Calculated properties

Calculations on BaScO₂F (space group No. 123) with DFT (r2SCAN) yield a F-site V_zz of 2.73 ×10²¹ V/m² and an asymmetry parameter η of the F EFG tensor of 0.00.